DFT results

Q: What does r2SCAN meta-GGA give for the C_B defect in c-BN (q = -1, with off-site relaxation of the carbon atom)?
A: The d(C–N) for the 4th closest N atom among the neighbours of C and of its initial site is 2.37 Å and the radial force constant for the 4th shortest C–N contact (counting N atoms neighbouring C or its unrelaxed site) is 1.3 eV/Å².

Task: estimate the r2SCAN meta-GGA result for the C_Si defect in β-Si3N4 (P63/m) (q = -2, with off-site relaxation of the carbon atom).
Answer: d(C–N) for the 4th closest N atom among the neighbours of C and of its initial site 2.83 Å and radial force constant for the 4th shortest C–N contact (counting N atoms neighbouring C or its unrelaxed site) 0.0 eV/Å²